amorphous SiOCN with 11% H (modelled as Si40O40N18C10H14), reaction Si-O + NH3 → Si-NH2 + H-O of one molecule with one Si-O bond, mean over 3 typical bonds by r2SCAN on r2SCAN+rVV10 geometries (remark: the same calculation in r2SCAN+rVV10 missed its lab check on reaction energies; the glass is a bond-switching model; at some sites the attacked bond doesn't fully break) -> reaction energy (from the free gas and the empty glass, negative if favourable) 1.87 eV
polar orthorhombic ZrO2 (space group 29) with a cation-site Ge fraction of 6.25%, epitaxial constraint: polar phase (111), biaxial strain +1%, orientation of lowest energy for this phase, 1 SQS, Zr30Ge2O64 by r2SCAN+rVV10 (remark: not checked against measurements) -> energy relative to the polar Pca21 film 0.0 meV per formula unit
amorphous In-Ga-Zn-O (In:Ga:Zn = 5:1:6), O atom (bonded to 1 In and 3 Zn; 3.24 Å from the defect) at an O vacancy holding one H (charge +1; as H on metal; the missing O was bonded to 1 In, 1 Ga and 2 Zn; nearest metals Ga at 1.8 Å, Zn at 2.0 Å, In at 2.1 Å, Zn at 2.7 Å and Zn at 3.0 Å) by HSE06 on r2SCAN geometries (remark: such values missed their lab check; a learned potential made the glass) -> quadrupole coupling C_Q of ¹⁷O 2.79 MHz
HfF4(100) with one added HfF4 unit, reaction Hf(CH3)2* + 2 F* → HfF2(CH3)2(g) at the added Hf atom (originally bonded to 6 F), 1.52 nm² cell by RPBE//r2SCAN+rVV10 (remark: not checked against measurements) -> desorption energy of the etch product -0.94 eV
the reaction SiOCH(CH2N(CH3)2)(CH3)* → dmap* + Si* on Ni(111), dmap: 1-dimethylamino-2-propoxide by rev-vdW-DF2 (remark: this method missed its lab check) -> activation barrier from the adsorbed reactant 1.11 eV
W(110) (clean surface), tetrakis(dimethylamido)hafnium adsorbed on a full inhibitor layer of benzaldehyde (bound by benzaldehyde → C7H5O* + ½ H2; 2.0 per nm²), less one molecule per cell,, 1.48 nm² surface unit cell by transition-state theory on rev-vdW-DF2//r2SCAN+rVV10 (remark: not checked against measurements; with estimated vibrations) -> Arrhenius activation energy of molecular desorption (250 °C) 1.99 eV, log10 of the rate constant of molecular desorption in s⁻¹ (150 °C) -0.1, log10 of the rate constant of molecular desorption in s⁻¹ (250 °C) 4.5, log10 of the rate constant of molecular desorption in s⁻¹ (350 °C) 7.5
monoclinic (P21/c) Hf0.5Zr0.5O2 with Ce on 6.25% of the cation sites, clamped to the polar phase's (001) plane at +2% biaxial strain, in its own lowest orientation, one quasi-random Hf15Zr15Ce2O64 cell by DFT-r2SCAN (remark: not checked against measurements) -> mean static permittivity (at fixed strain) 19.8, static permittivity normal to the film (at fixed strain, with its long axis in the film's plane and its twofold axis in the film's plane) 22.3, mean optical permittivity 4.81, lowest principal static permittivity (at fixed strain) 16.8, middle principal static permittivity (at fixed strain) 20.1, highest principal static permittivity (at fixed strain) 22.4
4H-SiC(0001), with one OH on each top Si atom, reaction O-H* + MoOCl4 → O-MoCl4(OH)*, 0.98 nm² cell, gas at 10 Pa by transition-state theory on r2SCAN+rVV10 (remark: this method missed its lab check on sticking probabilities; a lower path may exist; an electron probably moves on adsorption; on the hexagonally stacked one of this polytype's two terraces; with estimated vibrations) -> log10 of the prefactor of the reaction from the adsorbed state in s⁻¹ (250 °C) 11.2, log10 of the rate constant of the reaction from the adsorbed state in s⁻¹ (250 °C) -0.5